DFT results

According to r2SCAN on r2SCAN+rVV10 geometries, a substrate-free Hf0.5Zr0.5O2 film with a thickness of 2 cation layers, cut parallel to the (010) plane of the polar Pca21 crystal (polar c axis, layer-by-layer Hf/Zr ordering, no adsorbates) (remark: not checked against measurements; the film left that phase as it relaxed, and what it became depends on the search) has a surface excess energy per unit area relative to the parent crystal, averaged over both sides of 1.732 J/m^2, a relative energy ΔE referenced to monoclinic P21/c bulk of 1490.6 meV per cation and a vacuum-level difference ΔE_vac between the two sides (absolute value) of 0.00 eV. At the HSE06 on r2SCAN geometries level, an O atom (bonded to 1 In, 1 Ga and 1 Zn; 3.29 Å from the defect) at interstitial H (charge -1; as a hydroxyl; nearest metals Zn at 2.6 Å, In at 2.7 Å, Ga at 2.7 Å, Zn at 2.8 Å and Ga at 2.9 Å) in amorphous InGaZnO4 with a low mass density of 4.75 g cm⁻³ (remark: such values missed their lab check; a learned potential made the glass; metals trap two of the electrons, and in HSE06 such forms are almost never as stable as charge +1; includes a lasting rearrangement of the glass) shows an oxygen-17 quadrupolar coupling C_Q of 5.33 MHz. According to PBEsol, perovskite-structured CaHfO3 (epitaxial (001) film, -3% in-plane biaxial strain, P21/m symmetry, axes apc ≤ bpc) (remark: the same calculation in r2SCAN+rVV10 missed its lab check; r2SCAN+rVV10 missed a lab check of how strain shifts anatase's soft mode) has a soft-mode frequency ωs in the a direction of 282 cm⁻¹, a b-axis soft-mode frequency of 75 cm⁻¹, a polar soft-mode frequency ωSM along c of 105 cm⁻¹, a soft-mode dielectric strength normalised to the sum over all polar phonons (E ∥ a) of 0.42, a soft-mode dielectric strength normalised to the sum over all polar phonons (E ∥ b) of 0.21 and a soft-mode fraction of the ionic dielectric constant along c of 0.27. At the CCSD(T)//ωB97X-D3(BJ) level, the gas-phase ion-pair formation e⁻ + GeH(OMe)2 → GeH(OMe)⁻ + OCH3⁺ (rearranged) + e⁻ (remark: not checked against measurements) shows a thermochemical reaction threshold ΔE(0 K) of 8.72 eV. According to rev-vdW-DF2, the Zr_Al defect 2.5 Å beneath the Al/Sc-terminated (111) surface of Al3Sc (remark: this method missed its lab check on pure metals) has a ΔE_sub (Zr from Zr(s), Al to Al(s)) of 0.92 eV and an E_seg (vs. equivalent site 4.9 Å deep, negative when this site is preferred) of -0.17 eV. At the ωB97X-D3(BJ) level, gaseous BI2⁻ (singlet, anion of: boron diiodide) shows a zero-point energy EZP of 0.055 eV. At the r2SCAN+rVV10 level, (cyclopentadienyl)tris(dimethylamido)hafnium adsorbed on a full inhibitor layer of hexafluoroacetylacetone (enol) (bound by Hhfac + NH2* → C5HO2F6* + NH3; 1.7 per nm²) on a-Si3N4 with 4.3 NH2/nm² and 4.3 NH/nm² (lateral cell area: 1.16 nm²) (remark: not checked against measurements; one patch of a glass that a learned potential made; the slab has a lower form) shows an E_ads of the molecule (negative = bound) of -0.72 eV. According to PBEsol, layered hexagonal (held flat) AlN with Ca on 16.7% of the cation sites and Ta on 8.33% of the cation sites (stress-free, one quasi-random Al36Ca8Ta4N48 cell) (remark: not checked against measurements) has an energy relative to the wurtzite phase of 159.9 meV per formula unit. According to r2SCAN+rVV10, the reaction O-Sn(NMe2)3* + O → O-Sn(NMe2)2(NMeCH2)* + OH (hydrogen abstraction by a radical; following O-H* + Sn(NMe2)4 → O-Sn(NMe2)3* + HNMe2; the grafted Sn is bonded to one O of the surface) on low-cristobalite SiO2(101) with 4.9 single silanol groups per square nanometre (1.63 nm² slab cell) (remark: other bonds change too) has a ZPE contribution to the overall reaction energy, with reactants and products both at infinite separation of -0.06 eV. According to HSE06, ZB InAs has an on-site IFC of As (isotropic) of 9.8 eV/Å². According to RPBE//rev-vdW-DF2, hydrogen transfer from adsorbed hfac to the Rh(111) surface to form CF3C(O)CC(CF3)O* + H* (hfac: hexafluoroacetylacetonate) has a forward barrier Ea,fwd, referenced to the adsorbed reactant of 0.83 eV. According to PBE0-D3(BJ), the gas-phase reaction GeH3F → GeH3 + F has a DH_298 (bond dissociation enthalpy) of 507.3 kJ/mol and a reaction entropy at 298 K and 1 bar of 136 J/(mol K). At the PW6B95-D3(BJ)//ωB97X-D3(BJ) level, the Ti(N(CH3)2)3(SiH3) + SiH3N(CH3)2 product channel of the gas-phase Ti(N(CH3)2)4 + Si2H6 reaction (remark: not checked against measurements; part of the path wasn't followed, so the barrier may be higher) shows a 298 K activation enthalpy for the singlet channel measured from the separated-reactant asymptote of 56.6 kJ/mol. At the r2SCAN on r2SCAN+rVV10 geometries level, the adsorbed product of the step OH* + EtSH → SEt* + H2O on hydroxylated monoclinic ZrO2 (-111) facet with 4.5 μ-OH groups per nm² (θ = 0.75 nm⁻²) (remark: the product may have lower forms) shows a vacuum-level shift upon adsorption (vs. the adsorbate-free surface) of 0.05 eV. At the scalar-relativistic CCSD(T) level, an isolated system of one neutral chlorine atom and one neutral zinc atom (lowest electronic state found, head-on collision, vs. center-of-mass energy) (remark: not checked against measurements) shows a turning-point distance for a collision energy of 1 eV of 1.664 Å, a turning-point distance for a collision energy of 3 eV of 1.578 Å, a turning-point distance for a collision energy of 10 eV of 1.409 Å, a turning-point distance for a collision energy of 30 eV of 1.194 Å, a turning-point distance for a collision energy of 100 eV of 0.920 Å and a turning-point distance for a collision energy of 300 eV of 0.701 Å. At the ωB97X-D3(BJ) level, gaseous SiOBr2⁻ (doublet, anion of: dibromooxosilicon) shows a Si partial atomic charge (Hirshfeld) of 0.13 e, an O partial atomic charge (Hirshfeld) of -0.56 e, a Hirshfeld charge per Br atom of -0.29 e, a spin population (Hirshfeld) of the silicon atom of 0.57, a spin population (Hirshfeld) of the oxygen atom of 0.15 and a per-atom Br Hirshfeld spin population of 0.14. At the transition-state theory on r2SCAN+rVV10 level, one H2O molecule in organosilica glass (SiCOH) with Si:CH3 = 3:1 (model composition Si30C10O55H30) (bottleneck geometry for a single cell: centre to nearest atom of the empty glass 0.85 Å, shortest guest–glass separation H···O 1.95 Å) (remark: not checked against measurements; the glass is a bond-switching model; may hold only below about 10^4 Pa; a lower path may be missing; uncertain by an order of magnitude or more; a real film may be far more permeable) shows a log₁₀ gas permeability in mol·m/(m²·s·Pa), that cell, dilute limit, 25 °C of -15.4. According to DD-r2SCAN, tin on the hafnium site in hafnon (HfSiO4) (charge-state-specific ground-state geometry) (remark: not checked against measurements) has a minimum principal component of the elastic dipole tensor, charge state -2, Fermi level at the valence band maximum (positive for expansion) of 27.7 eV, a median eigenvalue of Pij for q = -2 and EF = Ev (positive = lattice expansion) of 27.7 eV and a P_max(q = -2, EF = E_VBM), largest eigenvalue of the elastic dipole tensor (positive = expansion) of 30.6 eV. At the rev-vdW-DF2 level, the reaction Ir(MeCp)(cod)(g) + 127/8 O2(g) → Ir(s) + 14 CO2(g) + 23/4 H2(g) + 15/4 H2O(g) (cod: 1,5-cyclooctadiene) (remark: this method missed its lab check, putting depositions too far uphill) shows an electronic contribution to the reaction energy of -64.03 eV, a ΔrG at 200 °C, pi = 1 bar for every gas of -68.53 eV, a ΔrG at 300 °C, pi = 1 bar for every gas of -69.34 eV and a ΔrG at 400 °C, pi = 1 bar for every gas of -70.17 eV. At the PBEsol on HSE06 geometries level, the mean line of the regular O atoms inside the amorphous SiO2 in a stack of amorphous SiO2 on β-Ga2O3(-201) (remark: one small model of the interface) shows a site-to-site standard deviation of the initial-state O 1s binding energy shift of 0.19 eV. At the HSE06 (partly with r2SCAN force constants) + T-matrix and Boltzmann transport level, antimony on the phosphorus site in cubic AlP (with 1 × 10²⁰ cm⁻³ of charge-neutral defects) (remark: the same calculation in r2SCAN missed its lab check) shows an average rate of phonon scattering by defects at 1 THz of 0.51 ns⁻¹, an average rate of phonon scattering by defects at 1.5 THz of 4.3 ns⁻¹, an average rate of phonon scattering by defects at 2 THz of 37 ns⁻¹, an average rate of phonon scattering by defects at 3 THz of 160 ns⁻¹, an average rate of phonon scattering by defects at 4 THz of 81 ns⁻¹ and an average rate of phonon scattering by defects at 6 THz of 75 ns⁻¹. At the rev-vdW-DF2//PBE0-D3(BJ) level, the gas-phase reaction AlH2Cp → AlH + CpH (remark: the same calculation in ωB97M-V missed its lab check) shows a reaction enthalpy at 298 K of 189.1 kJ/mol. According to r2SCAN+rVV10, lanthanum-doped Al0.67Sc0.33N, hexagonal BN-like polymorph with planarity enforced, 16.7% cation-site doping (εxx = εyy = 0% referred to the wurtzite phase's (0001) plane, one SQS realization, Al24Sc16La8N48) (remark: not checked against measurements) has an energy above the wurtzite film of 253.2 meV per formula unit. At the r2SCAN+rVV10 level, zinc blende AlN co-doped with 4.17% Mg and 4.17% Hf on the cation sites (fully relaxed, single Al44Mg2Hf2N48 SQS) (remark: not checked against measurements) shows an energy relative to the wurtzite phase of 65.9 meV per formula unit. According to transition-state theory with Eckart tunneling on PW6B95-D3(BJ)//ωB97X-D3(BJ), the gas-phase protolysis NbF5 + CH3OH → Nb(CH3O)F4 + HF (remark: the same calculation in ωB97M-V missed its lab check on rates) has a log10 k at 100 °C (high-pressure limit, k in cm³ molecule⁻¹ s⁻¹) of -14.5, a log10 k at 200 °C (high-pressure limit, k in cm³ molecule⁻¹ s⁻¹) of -14.4, a log10 k at 300 °C (high-pressure limit, k in cm³ molecule⁻¹ s⁻¹) of -14.2 and a log10 k at 400 °C (high-pressure limit, k in cm³ molecule⁻¹ s⁻¹) of -14.1. According to HSE06 on r2SCAN+rVV10 geometries, tetragonal (P42/nmc) HfO2 with Al on 6.25% of the cation sites and compensating vacancies on 1.56% of the O sites (clamped to the polar phase's (001) plane at -2% biaxial strain, in its own lowest orientation, one quasi-random Hf30Al2O63 cell) (remark: not checked against measurements; the tetragonal cell is distorted, and is tetragonal only on average) has a calculated energy band gap (counting any defect levels) of 5.84 eV. At the r2SCAN on HSE06 geometries level, a tungsten interstitial defect in 4H-SiC [P63mc] (4H polytype, charge +3, spin 1/2, about Cs symmetry, nucleus: C with 4 Si at 1.83 to 1.90 Å, 3.94 Å from the atom with the most spin, mean of 2 alike) (remark: in a test radical the isotropic part was over 25% off the all-electron value) shows an isotropic ¹³C hyperfine coupling constant of 15.7 MHz and a ¹³C anisotropic hyperfine parameter b (A∥ = a + 2b) of 1.86 MHz. At the RPBE on r2SCAN+rVV10 geometries level, a ferroelectric Pca2_1 HfO2(001) film sandwiched between W-terminated WN(0001) electrodes under short-circuit conditions (tFE = 8 cation layers, WN (NiAs type) strained to the FE, abrupt interfaces, single domain, P referenced to Fm-3m fluorite) (remark: not checked against measurements; the electrode is strained by up to 6.7%) shows an electric field in the film perpendicular to the interfaces (positive in the polarisation direction) of 2.3 MV/cm. According to r²SCAN, wurtzite-type GaN with lanthanum substituted on 16.7% of the cation sites ((0001) film, +1% epitaxial strain, one Ga40La8N48 SQS supercell) (remark: not checked against measurements) has a static relative permittivity εr normal to c at constant strain of 13.13 and a low-frequency dielectric constant for E ∥ c, clamped cell of 14.73. At the r2SCAN-D4//ωB97X-D3(BJ) level, the gas-phase dissociative ionization e⁻ + GaHMeCl → GaMeCl + H⁺ + 2 e⁻ (remark: not checked against measurements) shows a thermochemical reaction threshold ΔE(0 K) of 16.80 eV. According to rev-vdW-DF2 with HSE06 band edges, a sodium interstitial defect in corundum-type Ga2O3 (using elemental reference phases for the atomic chemical potentials) (remark: a lower state may be missing; not checked against measurements) has a formation energy with the Fermi level at midgap of 0.67 eV and a thermodynamically stable charge state at EF = E_VBM + Eg/2 of 1 e. At the optB88-vdW//r2SCAN+rVV10 level, the reaction Hf(NMe2)4 → Hf(NMe2)3* + NMe2* (Hf(NMe2)4 = tetrakis(dimethylamido)hafnium) at a full inhibitor layer of acetic acid (bound by AcOH → C2H3O* + O* + ½ H2; 3.9 per nm²) on clean (110) facet of Mo (lateral cell area: 1.54 nm²) (remark: not checked against measurements; an unconfirmed saddle) shows an apparent activation energy relative to the separated reactants of -0.30 eV, an activation barrier from the adsorbed state of 0.78 eV and an inhibitor-induced shift in transition-state energy (inhibited minus uninhibited surface, each at its best site) of 2.46 eV.